Simulation summary

| Formula | Symmetry | Theory | Remark | Aggregate shear-wave velocity VS [km/s] | Debye temperature ΘD from the average sound velocity [K] |
|---|---|---|---|---|---|
| Mg3Se2Te | Imm2, orthorhombic | WC | - | 1.994 | 218.0 |
| Cr3FeAl4 | P4/mmm | r²SCAN | not the ground state | 3.866 | 536.6 |
| Sn2GeSi | Fmm2, orthorhombic | PBEsol | - | 2.164 | 233.8 |
| NaLi2P | Fm-3m, cubic | PBEsol | - | 3.955 | 528.2 |
| Au2InSn7 | P1, triclinic | PET-OMat-S (machine-learned potential) | - | 1.165 | 131.9 |
| Na2AgTlBr5Cl | P1, triclinic | PET-OMat-S (machine-learned potential) | - | 0.997 | 107.9 |
| ScMoN3 | Cmcm, orthorhombic | r²SCAN | - | 3.684 | 535.1 |
| CsAgO2 | C2/c, monoclinic | LDA | - | 1.525 | 181.0 |
| KNa2Au3SbAs | R3m, rhombohedral | SG4 | - | 1.463 | 167.3 |
| TaTi2W3 | Amm2, orthorhombic | PBEsol | - | 2.203 | 292.9 |
| CsKPdICl3 | Pm | HISS | - | 1.314 | 131.5 |
| Ti2NiPtGe2 | P-4m2 | PET-OMAD-S (machine-learned potential) | - | 2.934 | 387.0 |